First-principles data

Within r²SCAN, an O atom (bonded to 1 In, 1 Ga and 2 Zn; 3.86 Å from the defect) at interstitial H (charge -1; as H on metal; nearest metals Zn at 1.6 Å, In at 1.8 Å, Ga at 2.5 Å, Zn at 3.0 Å and In at 3.2 Å) in a-InGaZnO4 (cooling rate 270 K/ps) (remark: not checked against measurements; a learned potential made the glass; usually not the lowest form at this charge; without the cell's charged background, about 0.2 eV higher per unit of positive charge; with the core hole its sign may differ) is found to have an initial-state O 1s binding-energy shift (relative to its element's mean in the defect-free film) of 0.25 eV and an initial-state O 1s binding-energy shift (relative to the same atom without the defect) of -0.01 eV.